Simulation summary

| Formula | Symmetry | Theory | Result | experiment |
|---|---|---|---|---|
| Cl3Fe | Immm | r2SCAN+U+rVV10 | mass density 3.02 g/cm³; ΔE vs. competing phases 63 meV per atom | Cl3Fe (R-3): density 2.898 g/cm³ (298 K) |
| Al4LaLi8 | I4/mmm | PBE | mass density 2.05 g/cm³; ΔE vs. competing phases 42 meV per atom; energy of cohesion 2.52 eV per atom; total DOS at the Fermi energy 0.48 per eV per atom | - |
| Tl4TeO5 | P-1 | r2SCAN+rVV10 | mass density 9.44 g/cm³; ΔE vs. competing phases 11 meV per atom; energy of cohesion 3.59 eV per atom | - |
| Cu2Mn3F10 | P-1 | r2SCAN+U | mass density 4.26 g/cm³; ΔE vs. competing phases 18 meV per atom | - |
| Fe2Si3Ta3 | P63/mcm | PBE | mass density 10.90 g/cm³; ΔE vs. competing phases 153 meV per atom; energy of cohesion 6.44 eV per atom; total DOS at the Fermi energy 0.80 per eV per atom | - |
| Cs4I2Pt | Cmmm | PBE | mass density 3.48 g/cm³; energy of cohesion 2.48 eV per atom | - |
| Mg3Pd | P63/mmc | r2SCAN | mass density 3.84 g/cm³; ΔE vs. competing phases 23 meV per atom; energy of cohesion 2.70 eV per atom; total DOS at the Fermi energy 0.46 per eV per atom | - |
| AsCs | C2221 | r2SCAN | mass density 4.32 g/cm³; energy of cohesion 2.29 eV per atom | - |